First-principles data

compound	symmetry	method	remark	effective mass of electrons [m_e]
Bi1 O6 Sb1 Zn2	R-3, #148	DFT-PBEsol	-	0.34
Cd2Pb3S3Se2	Imm2	DFT-r2SCAN	-	0.72
Ba2 Mg1 Se3	Immm, #71	LAK	-	0.45
F1 Si1 Sr1	R-3m, #166	DFT-r2SCAN	-	0.29
Ag1 Br1 Cs2	R3m, #160	DFT-PBEsol	-	0.37
Au1 S2 Sb1	P-1, #2	PBEsol+D3(BJ)	doubtful	0.35
Cs1 Li1 Te1	Pnma, #62	EV93	-	0.34
ordered AlAs0.75Sb0.25	Pmm2, #25	DFT-r2SCAN	-	0.25
Al3 In1 S2 Si2	C2, #5	DFT-PBEsol	-	0.41
Br6 Lu1 Rb1 Zn1	P312, #149	DFT-r2SCAN	-	0.63
GeSi13	R3m	DFT-r2SCAN	-	0.26
Cd1 Na2 S3 Se1 Sn1	Cm, #8	DFT-r2SCAN	-	0.26
Li1 O1 Se1 Y1	R3m, #160	DFT-PBEsol	-	0.45
Li2 Pt1 S2	Cmc21, #36	DFT-PBEsol	-	0.66
F2 Lu1 S2 Sc1	Imma, #74	r²SCAN+SOC	-	0.47
Au4ZrS4	I-42m	HSE12s	-	0.21